Calculated properties

Crystal  Space group  Case  Method  Work function Φ [eV]
Zn<sub>2</sub>Ga<sub>7</sub>As<sub>9</sub>  Imm2, No. 44  (100) face  DFT (r2SCAN)  5.4
AcO  P-3m1  (01-12) surface  r²SCAN+rVV10  2.3
TiTe<sub>3</sub>  P2<sub>1</sub>/m, No. 11  (001) face  vdW-DF-cx  4.8
Ca<sub>6</sub>Au<sub>5</sub>  Immm, No. 71  (001) face  DFT (r2SCAN)  2.7
Ta<sub>2</sub>CN<sub>2</sub>H<sub>2</sub>  R-3m, No. 166  (0001) face  r²SCAN+D4  2.3
ScPt5Ge  P4/mmm  (112) surface  DFT (r2SCAN)  5.1
Ho3Er3Ta4B20  P6/mmm  (0001) surface  DFT (LDA)  3.3
TiAl<sub>2</sub>Ge  I4/mmm, No. 139  (114) face  DFT (r2SCAN)  4.3
Ta<sub>2</sub>OsIr<sub>4</sub>Pd  P4/mmm, No. 123  (112) face  DFT (r2SCAN)  5.2
ZrFeSb  F-43m, No. 216  (100) face  DFT (r2SCAN)  3.3
ThAl<sub>2</sub>Ge<sub>2</sub>  P-3m1, No. 164  (01-13) face  DFT (r2SCAN)  3.9
Zr<sub>2</sub>Sn  Pnma, No. 62  (112) face  DFT (r2SCAN)  3.9